| formula | space group | case | functional | remark | highest phonon wavenumber at q = 0 (without LO–TO splitting) [cm-1] |
|---|---|---|---|---|---|
| HfTiNbGe | P4mm | constrained to the HfTiNbSn lattice | PBEsol | without LO-TO splitting | 219 |
| hexagonal perovskite Ba5Ta4O15 | - | uniaxially strained by -1.6% along [1-100] | r²SCAN | without LO-TO splitting | 869 |
| IF | Cmcm | - | rVV10 | doubtful: it relaxed to a cell whose proportions differ from the given one's by over 8%; without LO-TO splitting | 399 |
| Ca3BeN2O | P4/mmm | - | PET-OMAD-S (machine-learned potential) | without LO-TO splitting | 1235 |
| ScNb2Mn3 | P4/mmm | external pressure of 8 GPa | r²SCAN | doubtful: the cells may be in different spin or electronic states, so their differences needn't come from the stated change; without LO-TO splitting | 277 |
| 1T-VTe2 | P-3m1 | under biaxial strain of -1.5% in the (0001) plane | r2SCAN+D3(BJ) | without LO-TO splitting | 271 |
| Cd3Zn3S2Se4 | P3m1 | uniaxially strained by +0.8% along [1-100] | PBEsol | without LO-TO splitting | 315 |
| RbKZrF6 | P312 | - | PET-MAD-S 1.6 (machine-learned potential) | without LO-TO splitting | 558 |
| InAl5AsSb5 | P3m1 | - | r²SCAN | without LO-TO splitting | 360 |
| TaCuSi2 | P4/nmm | constrained to the HfCuSi2 lattice | PET-OMat-S (machine-learned potential) | without LO-TO splitting | 312 |
| MgScCu2 | Fm-3m | +2% biaxial strain in the (111) plane | r²SCAN | without LO-TO splitting | 279 |
| AlAuOSe | Cmme | - | r²SCAN | without LO-TO splitting | 571 |
| Sc3CuGaAl2Ge2 | Amm2 | - | PET-OMat-S (machine-learned potential) | without LO-TO splitting | 320 |
| Rh4Bi4Se3S | R3 | +0.8% uniaxial strain along [11-20] | r²SCAN | without LO-TO splitting | 290 |
| Y2AsN | P4/mmm | - | LDA | without LO-TO splitting | 302 |
| Hf2Cr3Mn | R-3m | - | PET-OMat-S (machine-learned potential) | without LO-TO splitting | 345 |
| K2NiF4-type Rb2MgF4 | I4/mmm | +2% uniaxial strain along [100] | MACE-MPA-0 (machine-learned potential) | without LO-TO splitting | 410 |
| Sc2InN3 | Immm | - | PBEsol | without LO-TO splitting | 547 |
| CsSbSTe | R3m | - | PBEsol | without LO-TO splitting | 209 |
| Sr2Ag | Pnnm | - | r²SCAN | without LO-TO splitting | 124 |
| LiTiPdAl | F-43m | - | PBEsol | without LO-TO splitting | 444 |
| Ba3Ca | P-6m2 | - | HSE06 | without LO-TO splitting | 105 |
| 1T-SiTe2 | - | uniaxially strained by +1% along [11-20] | BEEF-vdW | without LO-TO splitting | 297 |
| MnCo3 | Pm-3m | - | PET-OMat-S (machine-learned potential) | without LO-TO splitting | 266 |
| Pb3GeSn2 | P3m1 | - | HSE06 | without LO-TO splitting | 199 |
| V4PdZn | P4/mmm | constrained to the V4NiZn lattice | PBEsol | without LO-TO splitting | 344 |
| FrLuO2 | P63/mmc | - | r2SCAN+D3(BJ) | without LO-TO splitting | 477 |
| V6Mn4CoPd | I4/mmm | - | PET-OMat-S (machine-learned potential) | without LO-TO splitting | 317 |
| CoB | Pnma | under biaxial strain of -1.6% in the (001) plane | r²SCAN | without LO-TO splitting | 776 |
| InNiF6 | R-3 | - | PET-OMat-S (machine-learned potential) | without LO-TO splitting | 608 |
| Fe2As2O7 | C2/m | - | PBEsol | without LO-TO splitting | 849 |
| Mg4Bi2AsPO12 | Amm2 | external pressure of 6 GPa | PBEsol | without LO-TO splitting | 1119 |